First-principles data

CaTl2SnSe4 (space group #121) was studied in BEEF-vdW (remark: without LO-TO splitting), where its highest-frequency Γ mode without LO–TO splitting equals 222 cm^-1.
Within DFT (r2SCAN), YRh2PtB (space group P4/mmm) (remark: without LO-TO splitting) is found to have a highest-frequency Γ mode without LO–TO splitting of 578 cm^-1.